compound  method  remark  H(products) − H(reactants) at 298 K [kJ/mol]
the gas-phase ligand exchange TaH(CH3)2Cl2 + SiH4 → TaH2(CH3)Cl2 + SiH3CH3  CCSD(T)//ωB97X-D3(BJ)  not checked against measurements  11.3